Simulation summary

- one V atom on free-standing graphene with a four-atom hole (one C and its three neighbours) whose 6 rim atoms each carry one H, at the transition state for passing through: r2SCAN+rVV10 shortest V-H distance 2.06 Å